initially bare 4H-SiC(11-20), after adsorbing 14.9 Cl per nm², reaction HCl(g) → Cl(surface) + 1/2 H2(g), 1.07 nm² cell
functional: rev-vdW-DF2//r2SCAN+rVV10
remark: r2SCAN+rVV10 missed its lab check on metals; a rebuilt layer, which a real surface needn't reach
mean differential reaction energy over the range from zero to this coverage: -0.91 eV

GaN(10-10):OH,H (one OH per top Ga, one H per top N) + 4.1 HF nm⁻², reaction HF(g) → HF(surface, split or whole), simulation cell with a 0.99 nm² cross-section parallel to the surface
functional: rev-vdW-DF2//r2SCAN+rVV10
remark: not checked against measurements; a rebuilt layer, which a real surface needn't reach
mean differential reaction energy over the range from zero to this coverage: -1.11 eV
incremental reaction energy, averaged from 2.0 per nm² up to this coverage: -1.24 eV

Ru(10-10) + 8.7 Br/nm² (adsorbed on the bare surface), reaction 1/2 Br2(g) → Br(surface), simulation cell with a 0.92 nm² cross-section parallel to the surface
functional: rev-vdW-DF2//r2SCAN+rVV10
remark: r2SCAN+rVV10 missed its lab check; r2SCAN+rVV10's magnetism here may be an artefact
mean differential reaction energy over the range from zero to this coverage: -2.16 eV
incremental reaction energy, averaged from 6.5 per nm² up to this coverage: -1.70 eV

Br-adsorbed Si(111) (θ = 1.3 Br/nm², clean starting surface: 2×2 with adatoms and rest atoms), reaction HBr(g) → Br(surface) + 1/2 H2(g), simulation cell with a 1.53 nm² cross-section parallel to the surface
functional: RPBE//r2SCAN+rVV10
remark: r2SCAN+rVV10 missed its lab check on metals
mean differential reaction energy over the range from zero to this coverage: -1.42 eV

Au(111) + 10.3 Cl/nm² (adsorbed on the bare surface), reaction HCl(g) → Cl(surface) + 1/2 H2(g), simulation cell with a 0.87 nm² cross-section parallel to the surface
functional: r2SCAN+rVV10
remark: this method missed its lab check; a rebuilt layer, which a real surface needn't reach
mean differential reaction energy over the range from zero to this coverage: -0.04 eV

initially bare TiN(100), after adsorbing 8.4 S per nm², reaction 1/2 S2(g) → S(surface), 0.71 nm² cell
functional: rev-vdW-DF2//r2SCAN+rVV10
remark: not checked against measurements; a rebuilt layer, which a real surface needn't reach; the slab may be too thin
mean differential reaction energy over the range from zero to this coverage: -1.15 eV
incremental reaction energy, averaged from 5.6 per nm² up to this coverage: -0.85 eV

initially bare Ir(100), after adsorbing 10.2 Br per nm², reaction 1/2 Br2(g) → Br(surface), 1.18 nm² cell
functional: rev-vdW-DF2//r2SCAN+rVV10
remark: r2SCAN+rVV10 missed its lab check
mean differential reaction energy over the range from zero to this coverage: -1.45 eV
incremental reaction energy, averaged from 6.8 per nm² up to this coverage: -0.44 eV

previously bare (111) facet of bixbyite-phase Y2O3 on which O atoms at an areal density of 4.6 nm⁻² have each been replaced with 2 Br, reaction O(surface) + 2 HBr(g) → 2 Br(surface) + H2O(g), simulation cell with a 1.94 nm² cross-section parallel to the surface
functional: RPA@PBEsol//r2SCAN+rVV10
remark: not checked against measurements; a rebuilt layer, which a real surface needn't reach
mean differential reaction energy over the range from zero to this coverage: -2.44 eV

Al(100) + 9.4 S/nm² (adsorbed on the bare surface), reaction S(g) → S(surface), simulation cell with a 1.27 nm² cross-section parallel to the surface
functional: r2SCAN+rVV10
remark: this method missed its lab check; a rebuilt layer, which a real surface needn't reach
mean differential reaction energy over the range from zero to this coverage: -5.05 eV

W(100) + 2.5 F/nm² (adsorbed on the bare surface), reaction HF(g) → F(surface) + 1/2 H2(g), simulation cell with a 0.80 nm² cross-section parallel to the surface
functional: r2SCAN+rVV10
remark: this method missed its lab check; r2SCAN+rVV10's magnetism here may be an artefact
mean differential reaction energy over the range from zero to this coverage: -1.97 eV

Ge(111), each top Ge atom capped by one H, after adsorption of 1.6 H nm⁻², reaction H(g) → H(surface), simulation cell with a 1.25 nm² cross-section parallel to the surface
functional: HSE06//r2SCAN+rVV10
remark: r2SCAN+rVV10 missed its lab check on metals; a rebuilt layer, which a real surface needn't reach
mean differential reaction energy over the range from zero to this coverage: -1.87 eV

initially bare Rh(100), after adsorbing 0.9 Cl per nm², reaction 1/2 Cl2(g) → Cl(surface), 1.15 nm² cell
functional: RPBE//r2SCAN+rVV10
remark: r2SCAN+rVV10 missed its lab check
mean differential reaction energy over the range from zero to this coverage: -1.84 eV